DFT results

PET-MAD, in a cluster expansion on structures that the potential relaxed and DFT didn't run on Ta2Re (space group I4/mmm) finished: cluster-expansion ordering energy based on a machine-learned interatomic potential = 123 meV atom⁻¹